Calculated properties

DFT-PBEsol run on AlFeMnMo in F-43m finished: formation energy = -0.2 eV per atom
HISS run on BiSc2S in R-3m, (11-20) face, 7.6 Å film finished: work function = 3.8 eV
hybrid DFT (HSE06) run on Ag9Cu in P2/m finished: volume = 17 Å³ per atom
DFT-PBEsol run on Mg5SSe4 in I-4 finished: elastic constant C33 = 61.33 GPa, elastic constant C44 = 23.35 GPa, highest zone-centre vibration of the computed cell = 322.4 cm⁻¹, Poisson's ratio (Hill average) = 0.358, longitudinal speed of sound in a polycrystal = 4.801 km/s, transverse speed of sound in a polycrystal = 2.256 km/s
DFT-PBEsol run on orthorhombic lanthanum gallate, Co replacing Ga, 1 in 8 (remark: doubtful: two programs disagree under PBEsol) finished: net spin moment of the cell = 4 μB, largest spin moment on one atom = 2.874 μB
HSEsol run on MoV2Te6 in C2/m, nanosheet, 2 layers finished: work function = 4.8 eV
DFT-PBEsol run on NaHCN2 in Pbcm, neutral vacant N site (3-fold site), 40-atom cell, from the pure elements (remark: doubtful: the cell isn't fully relaxed) finished: formation energy = 3.0 eV
DFT (LDA) run on Si8Ge3Sn5 in P1, neutral vacant Si site (site 1 of 8), 32-atom cell, from the pure elements (remark: doubtful: it includes the strain energy of another functional's geometry) finished: formation energy = 2.0 eV